monoclinic C₁₅H₁₆BrNO₄ in P2₁
functional: r2SCAN
band gap E_g neglecting spin-orbit coupling (r2SCAN): 4.00 eV